Calculated properties

Task: estimate the rVV10 result for Mo3S5Te (space group Cm).
Answer: mean distance from the Mo site to its 6 nearest neighbours 2.492 Å

Q: What does r2SCAN+rVV10 give for Mo2S3Se (space group Pm)?
A: The mean distance from the Mo site to its 6 nearest neighbours is 2.469 Å.